Computed values

[RPBE] Σ9 (552)/(-1-12)[1-10] asymmetric tilt grain boundary in bcc W (remark: not checked against measurements; the cut leaves faces that lie above the crystal's plain ones): work of separation = 4.52 J/m^2
[RPBE] the Σ57 (227)[1-10] symmetric tilt grain boundary in CsCl-type NiAl (remark: not checked against measurements): work of separation = 2.88 J/m^2
[DFT (r2SCAN)] Σ73 (981)[-111] symmetric tilt grain boundary in bcc Mo (remark: not checked against measurements): work of separation = 4.78 J/m^2
[RPBE] the (22-43) twin boundary in WC-type TaN (remark: not checked against measurements; the cut leaves faces that lie above the crystal's plain ones): work of separation = 3.22 J/m^2
[DFT-PBEsol] the Σ43 (335)[1-10] symmetric tilt grain boundary in rock-salt HfN (remark: not checked against measurements): work of separation = 3.03 J/m^2
[DFT (r2SCAN)] Σ13 (31-40)[0001] symmetric tilt grain boundary in hcp Hf (remark: not checked against measurements; the work of separation may be too high; may not be converged; the cut leaves faces that lie above the crystal's plain ones; may depend on the cell's size; the boundary is a wide layer): work of separation = 3.51 J/m^2
[RPBE] the D022 Al3Ti(112) / 7.3 O atoms per nm² / D022 Al3Ti(112) junction, listed from the bottom up, close-packed rows parallel, the two leads aligned (remark: the same calculation in r2SCAN missed its lab check; an idealized interface; a lower structure may exist): work of separation at the weakest cut = 1.17 J/m^2
[RPBE] Σ33 (441)/[1-10] symmetric tilt boundary of bcc-Ta (remark: not checked against measurements; may depend on the cell's size): work of separation = 3.62 J/m^2